Calculated properties

interstitially dissolved oxygen at the asymmetric 70° boundary between (10 -6 -4 1) and (8 -6 -2 -9) facing planes in hcp ruthenium, site ranked 100 of 137 by stability with a machine-learned interatomic potential (1 = most stable), 0.99 solute atoms/nm² / RPBE (remark: not checked against measurements) / segregation energy from its most stable site in bulk Ru (negative if bound): -0.73 eV